Simulation summary

crystal	system	method	remark	result
CH3OH* → CH3O* + H* on Ru(10-15) already carrying 8.9 × 10¹⁴ O adatoms/cm²	supercell area of 1.35 nm²	harmonic transition-state theory on rev-vdW-DF2	this method missed its lab check on clean surfaces' barriers; the layer rearranges into a higher form than its reference, and a lower one may exist; the search may have missed a lower arrangement of the layer; any barrier to entering the layer is left out	common logarithm of the reaction probability per surface collision from the gas phase at 300 °C, layer blocking not included -4.8
the reaction SiH3N(CH3)2* → SiH2N(CH3)2* + H* on Si-terminated MnP-type RhSi(011) (axes b < a < c) precovered with 3.8 CH2CHCH2 per nm²	1.58 nm² cell	harmonic transition-state theory on rev-vdW-DF2	this method missed its lab check on clean surfaces' barriers; the layer has a lower arrangement that the search missed; the layer rearranges into a higher form than its reference, and a lower one may exist; any barrier to entering the layer is left out; may be too fast, as any rise to the separated fragments isn't counted	common logarithm of the reaction probability per surface collision from the gas phase at 300 °C, layer blocking not included -1.0
the reaction Al(CH3)2Cl* → Al(CH3)2* + Cl* on Al-terminated RuAl(100) precovered with 5.6 Cl per nm²	1.07 nm² cell	harmonic transition-state theory on optB88-vdW//rev-vdW-DF2	the same calculation in rev-vdW-DF2 missed its lab check on clean surfaces' barriers; the search may have missed a lower arrangement of the layer; any barrier to entering the layer is left out; only an estimate, as no saddle converged; may be too fast, as any rise to the separated fragments isn't counted	common logarithm of the reaction probability per surface collision from the gas phase at 300 °C, layer blocking not included -1.6
the reaction HI* → H* + I* on Rh(111) precovered with 3.0 PF3 per nm²	1.01 nm² cell	harmonic transition-state theory on optB88-vdW//rev-vdW-DF2	the same calculation in rev-vdW-DF2 missed its lab check on clean surfaces' barriers; any barrier to entering the layer is left out; the saddle is mainly another motion than the bond's breaking	common logarithm of the reaction probability per surface collision from the gas phase at 300 °C, layer blocking not included 0.0
SiH3N(CH3)2* → SiH2N(CH3)2* + H* over Si-terminated tetragonal MoSi2(112) in the presence of 1.8 C6H6 per nm²	supercell area of 1.65 nm²	harmonic transition-state theory on rev-vdW-DF2	this method missed its lab check on clean surfaces' barriers; the barrier may be too high, as the path starts above the reactants' lowest state; any barrier to entering the layer is left out; may be too fast, as any rise to the separated fragments isn't counted	common logarithm of the reaction probability per surface collision from the gas phase at 300 °C, layer blocking not included -3.9
HCOOH* dissociation to HCOO* and H* on the PhEt-covered Mo(321) surface (1.2 PhEt/nm²)	1.67 nm² cell, PhEt: ethylbenzene	harmonic transition-state theory on optB88-vdW//rev-vdW-DF2	the same calculation in rev-vdW-DF2 missed its lab check on clean surfaces' barriers; any barrier to entering the layer is left out	common logarithm of the reaction probability per surface collision from the gas phase at 300 °C, layer blocking not included 0.0
decomposition of HCl* to Cl* and H* on the (10-12) surface of TaSi2, Si-terminated and precovered with 5.2 Cl per nm²	supercell area of 1.53 nm²	harmonic transition-state theory on RPBE//rev-vdW-DF2	any barrier to entering the layer is left out	common logarithm of the reaction probability per surface collision from the gas phase at 300 °C, layer blocking not included -5.3
reaction Ni(CH2CHCH2)(Cp)* → Ni(CH2CHCH)(Cp)* + H* on Ni/Si-terminated NiSi(111) precovered with 7.8 Ni per nm²	supercell area of 1.16 nm²	harmonic transition-state theory on r²SCAN+rVV10//rev-vdW-DF2	the same calculation in rev-vdW-DF2 missed its lab check on clean surfaces' barriers; the barrier may be far too high, as the path may not begin at the reactant's lowest pose; may be too fast, as any rise to the separated fragments isn't counted	base-10 logarithm of the reactive sticking coefficient at 300 °C 0.0